N8Si4VW (space group Pmma, No. 51)
functional: r2SCAN
computed direct band gap: 0.33 eV

H2Ni3Se (space group I4/mmm, No. 139)
functional: PBEsol
formation enthalpy: -0.19 eV atom⁻¹

O5SbTa (space group Cc, No. 9)
functional: HSE06
computed direct band gap: 4.19 eV
density: 7.72 g/cm^3
decomposition energy (negative if stable): -12 meV/atom

SnAs (space group P63/mmc)
functional: r2SCAN+rVV10
bulk modulus B_0: 33 GPa

ClLiSZn (space group R3m, No. 160)
functional: HSE06
computed energy gap: 3.98 eV

Co7Ge3Mn2 (space group I4/mmm, No. 139)
functional: r2SCAN
V/N: 11.5 A^3/atom

KAlSn5 (space group P3121)
functional: HSE06
computed energy gap: 0.90 eV

Ba2Ti2NF9 (space group P2/c)
functional: r2SCANh
formation enthalpy: -3.75 eV atom⁻¹

B4O12Sr2TiZr (space group P-1, No. 2), gap: HSE06, wavelength: 589, thickness: 500
functional: r2SCAN with independent particles and HSE06's gap, at long wavelengths
n(0) (IPA): 1.81
Δn(ω→0) in the IPA: 0.093

KPSr (space group P4/nmm, No. 129), (001)-oriented surface
functional: r2SCAN+rVV10
E_vac − E_VBM: 2.40 eV

PbFCl-type OSZr
functional: HSE06
formation enthalpy: -2.67 eV atom⁻¹

Mo2Si (space group P6222, No. 180)
functional: PBEsol
V/N: 14.2 A^3/atom

X2-O5SiY2
functional: r2SCAN
shear modulus of elasticity: 63 GPa
Young's modulus: 155 GPa
experimental value: shear modulus = 47 GPa (X2, ceramic), Young's modulus = 123 GPa (X2, ceramic)

Hf4LiTe8 (space group C2/m, No. 12)
functional: r2SCAN+rVV10
V/N: 29.0 A^3/atom

AgCa3MgPd2 (space group Cmcm, No. 63)
functional: r2SCAN
V/N: 24.0 A^3/atom

La2S2Se2Sr (space group Pnma, No. 62)
functional: HSE06
computed direct band gap: 2.33 eV
density: 4.89 g/cm^3
decomposition energy (negative if stable): 71 meV/atom

Ga4SiSe4 (space group I-4)
functional: HSEsol
computed direct band gap: 2.36 eV
computed fundamental gap including spin–orbit effects: 2.25 eV
density: 4.86 g/cm^3
decomposition energy (negative if stable): 39 meV/atom

O12Sc6W (space group R-3, No. 148)
functional: r2SCAN
bulk modulus B_0: 113 GPa

Cu2SiSrTe4 (space group I-42m, No. 121), temperature: 600, bands: hse06, carriers: electrons, doping: 19
functional: AMSET without the carriers' screening of phonons (r2SCAN's bands fitted to HSE06's, with spin-orbit coupling)
AMSET thermopower at n = 10¹⁹ cm⁻³ and T = 600 K: -274 μV K⁻¹
(S²σ)_max (n-type, T = 600 K, AMSET): 6.4 μW/(cm K²)
AMSET power factor at 600 K and optimal electron doping along the most favourable axis: 7.0 μW/(cm K²)
n-type power factor anisotropy at 600 K (AMSET, best-axis peak over worst-axis value at the same doping): 1.1
ZT at optimal n-type doping (T = 600 K, assumed κ_L): 0.30

CuMg2 (space group Fddd, No. 70)
functional: r2SCAN
intermediate principal plasma energy normalized to the largest: 0.91
integrated solar absorptance A_sol of an optically flat surface: 16 %
visible light transmittance of a film 10 nm thick: 26 %
negative of the ratio of the real to the imaginary part of the permittivity at 800 nm: 1.41
reflectance at 800 nm: 85 %
ΔR between polarizations at 800 nm: 3 points

CrLiMnO4 (space group P4122, No. 91)
functional: r2SCAN+U
highest magnetic moment on any atom: 2.65 μB
saturation magnetization: 0.00 T
energy of the lowest non-ferromagnetic order relative to the ferromagnetic state: -7 meV per magnetic atom

AlCoFe14 (space group Cmmm, No. 65)
functional: r2SCAN
highest magnetic moment on any atom: 2.83 μB
saturation magnetization: 2.37 T
Fermi-level spin polarization magnitude: 37 %
energy of the lowest non-ferromagnetic order relative to the ferromagnetic state: 95 meV per magnetic atom

LiGaSi2SeS (space group P-3m1)
functional: r2SCAN+rVV10 with independent particles and HSE06's gap, at long wavelengths
Δn(ω→0) in the IPA: 0.032
n(0) (IPA): 2.72

Ba2O4Ta (space group P4/mmm, No. 123)
functional: r2SCAN
V/N: 16.0 A^3/atom